Simulation summary

TaMn2B4 (space group Immm), (015) surface by r²SCAN => work function φ 4.48 eV
Ru6Zr5Mg (space group P-3m1), (01-14) face by r²SCAN => work function φ 4.20 eV
Fe3VSi2 (space group P-3m1), (11-20) face by r²SCAN => work function φ 4.60 eV
TaHf3N2 (space group Cmcm), (112) face by r²SCAN => work function φ 3.36 eV
B2 OsHf, (210) face by r²SCAN => work function φ 3.99 eV
Ti5VC6 (space group C2/m), (10-1) surface by r²SCAN => work function φ 4.29 eV
In5Ir2Ba (space group Immm), (011) face by r²SCAN => work function φ 2.84 eV
In2IrPr (space group Cmcm), (130) face by r²SCAN => work function φ 3.80 eV
Cr2Nb2C3 (space group Cmcm), (023) face by r²SCAN => work function φ 3.97 eV
Al2Pt5Y (space group I4/mmm), (112) face by r²SCAN => work function φ 4.32 eV
Cd3Ni2Dy2 (space group Cmmm), (061) face, spin polarization neglected by r²SCAN => work function φ 3.59 eV
Ir2Zr2Ca (space group I4/mmm), (103) face by r²SCAN => work function φ 3.16 eV